Simulation summary

Within SevenNet-l3i5 (machine-learned potential), the tetragonal Fe5CoNi4(101) surface (P4/m, No. 83) (8.9 Å thick) is found to have a surface energy of 2.35 J/m2.
Within PBEsol, tetragonal Ni5Zn2As (I4/mmm, No. 139) is found to have a bulk modulus of 189 GPa.
Within r²SCAN, a (110) film of TiAu2Al (about 9 Å thick, with Tl for the outermost Al) is found to have a work function of 4.27 eV.
Sulfur on the tellurium site (S_Te) (site 1 of 2) in hexagonal titanium ditelluride (P63mc, No. 186) (1 in every 16 substituted) was studied in r²SCAN+D3(BJ), where its density of states within about 0.4 eV of the Fermi level equals 0.424 states/eV per atom.
Within HSE06, tetragonal Au2Zn2In (I4/mmm, No. 139) is found to have a density of states within about 0.4 eV of the Fermi level of 0.279 states/eV per atom.
Within LDA, monoclinic TaMo2S3Se3 (Cm, No. 8) is found to have a calculated band gap of 0.00 eV.
CaScCu2Ga2 (P-3m1) was studied in r²SCAN, where its lattice constant a equals 4.304 Å and its lattice constant c equals 6.906 Å.
Palladium on the platinum site (Pd_Pt) (site 1 of 3) in tetragonal La2Pt4Al3Si (P-4m2, No. 115) (1 in every 16 substituted) was studied in r²SCAN, where its lattice constant a equals 4.339 Å, its lattice constant c equals 10.19 Å, its mean distance from the doped site to its 4 nearest neighbours equals 2.538 Å and its change in volume per atom equals 0.074 %.